{"formula": "NH3* + Br* -> NH2* + HBr* on Si/Ti-terminated C54 TiSi2 (131) (lattice parameters a < b < c)", "xc": "r2SCAN+rVV10//rev-vdW-DF2", "remark": "not checked against measurements", "reaction energy (each species adsorbed separately) [eV]": 1.84}